DFT results

gas-phase dissociative ionization e⁻ + SiH3CH2SiH2Me → SiH2Me⁺ + CH2SiH3 + 2 e⁻, parent molecule: 1,3-disilabutane; PBE0-D3(BJ)//ωB97X-D3(BJ) (remark: not checked against measurements); thermochemical threshold energy at 0 K 11.09 eV